Calculated properties

[DFT-PBEsol] Mg3BN3 [P4/mmm], indium-for-magnesium substitution (In_Mg) (4-fold site), sublattice concentration 1/24: computed HOMO-LUMO gap = 0.000 eV
[DFT-r2SCAN] V2W7 [P-3m1], Mo substituting for W (next to 1 V and 7 W), 1 in 28: electronic density of states near the Fermi level (within about 0.4 eV) = 0.414 states/eV per atom
[r2SCAN+SOC] Al2CuAg2 [Imm2], (010) face, 7.5 Å thick film: work function = 4.23 eV
[DFT-PBEsol] AlFrPo2 [C2/c]: vt (polycrystal) = 0.907 km/s, Debye temperature (elastic) = 86.53 K
[DFT-PBEsol] Zr3NiCu2Al3 [P-62m], (10-10) surface, 11.2 Å film: work function = 3.49 eV
[PBEsol+DMFT] AgPtPdIrO6 [R3]: largest persistent d-electron local moment in the paramagnet = 0.393 Bohr magnetons, largest instantaneous d-shell moment m_inst = 1.186 Bohr magnetons, mass enhancement m*/m = 1.178
[rVV10] AgCN4H4 [P-1], neutral hydrogen interstitial (H_i), 40-atom supercell, referenced to the pure elements: ΔEf = 1.02 eV
[DFT-PBEsol] ZnWN2 [P63/mmc], (11-20) surface, 5.8 Å film: ionization energy = 3.95 eV
[DFT-r2SCAN] Cu2Hf [I4/mmm], (110) face, 6.9 Å thick film: average nearest-neighbour interatomic distance = 2.624 Å, distance between the top and bottom atomic planes of the slab = 4.770 Å, shortest nearest-neighbor distance = 2.583 Å
[MACE-MPA-0 (machine-learned potential)] TiCo5 [Cmmm], (100) surface, 3.5 Å film: surface energy per unit area = 2.40 J/m^2
[DFT-r2SCAN] Ta2VO6 [P42/mnm], Ag substituting for Ta, 1 in 8 (remark: not the ground state): a-axis lattice constant = 4.745 Å, lattice parameter c = 9.232 Å, average distance from the dopant site to its 6 nearest neighbors = 2.286 Å, relative change in volume per atom = -0.231 %
[PET-OMat-S (machine-learned potential)] Al2Ga5Sb7 [P1], silicon-for-gallium substitution (Si_Ga) (site 1 of 3), sublattice concentration 1/10: substitutional energy = 1.01 eV
[DFT-r2SCAN] Bi2Mg2KRb [P4mm], neutral magnesium vacancy (V_Mg), 24-atom simulation cell: average nearest-neighbor outward relaxation at the defect site = -0.003 Å, largest atomic shift in the host crystal = 0.146 Å
[PET-OMat-S (machine-learned potential)] AlCuCo [P3m1]: Hill shear modulus = 52.68 GPa, VRH Young's modulus = 139.5 GPa, elastic constant C11 = 209.3 GPa, elastic constant C12 = 99.07 GPa, elastic constant C13 = 78.69 GPa, elastic constant C33 = 261.1 GPa
[DFT-r2SCAN] Ac2CsF7 [Cmmm], (100) face, 3.9 Å thick film: surface energy per unit area = 0.46 J/m^2
[DFT-r2SCAN] CsMg2Cd2As3 [Pmmm], neutral As interstitial, 32-atom cell (remark: doubtful): total magnetic moment per cell = 0.333 Bohr magnetons, max. atomic spin moment ms = 0.065 Bohr magnetons
[DFT-PBEsol] Cu4Ag5 [Fmm2], (100) face, 7.8 Å thick film: computed bandgap = 0.00 eV
[DFT-PBEsol] Cd3Hg2S3Se2 [C2], (100) surface, 9.4 Å film: E_vac − E_CBM = 4.66 eV
[DFT-r2SCAN] Ga3Ni2Mn [P4/mmm], (110) face, 3.9 Å thick film: work function = 4.55 eV
[DFT-r2SCAN] ZnBi2MnO6 [R3], neutral H interstitial, 30-atom cell: total magnetic moment per cell = 10 Bohr magnetons, max. atomic spin moment ms = 3.356 Bohr magnetons
[r2SCAN+rVV10] CdO [I4/mcm] (remark: doubtful: it includes the strain energy of another functional's geometry): formation enthalpy = -1.16 eV/atom; vs observed: CdO (cubic, Fm-3m): formation enthalpy -258.4 kJ/mol (298 K)
[DFT-PBEsol] Co2TaB4 [Immm]: electronic density of states near the Fermi level (within about 0.2 eV) = 0.284 states/eV per atom
[DFT-r2SCAN] ZnSc3O [P63/m], neutral carbon interstitial defect (C_i), 30-atom simulation cell: largest atomic shift in the host crystal = 0.253 Å
[HSE12s] Rh7Co [Fm-3m], Ag substituting for Rh (next to 12 Rh), 1 in 28 (remark: not the ground state): electronic density of states near the Fermi level (within about 0.4 eV) = 0.515 states/eV per atom, near-EF spin polarization = -68.93 %, max. atomic spin moment ms = 2.515 Bohr magnetons
[r2SCAN+D3(BJ)] Ba3TaSn2O9 [P4/mmm], neutral Ba vacancy (site 1 of 2), 30-atom cell, from the pure elements: ΔEf = 3.71 eV
[DFT-r2SCAN] Ni3CuO4 [Fmmm]: formation enthalpy = -0.98 eV/atom
[DFT-PBEsol] MoSi7C8 [P3m1], indium-for-silicon substitution (In_Si) (site 4 of 7), 14.3% In doping: electronic density of states near the Fermi level (within about 0.4 eV) = 0.171 states/eV per atom
[rMS-RPBEl] TaNiCu [P-6m2], (11-20) surface, 10.3 Å film: work function = 4.61 eV
[DFT-r2SCAN] NiPt2Co [I4/mmm], (100) face, 7.5 Å thick film: net magnetization = 1.00 μB per atom
[DFT-r2SCAN] Rh3Nb13 [Amm2], neutral rhodium antisite on the niobium site (Rh_Nb) (site 1 of 7), 32-atom simulation cell: electronic density of states near the Fermi level (within about 0.4 eV) = 0.800 states/eV per atom
[HSEsol] FrAsH [C2/m], (010) face, 11.5 Å thick film: E_vac − E_CBM = 1.69 eV
[SCAN+rVV10] K4Ta3NbO12 [Im-3m], neutral O vacancy (next to 1 Nb and 1 Ta), 40-atom cell, from the pure elements: ΔEf = 6.40 eV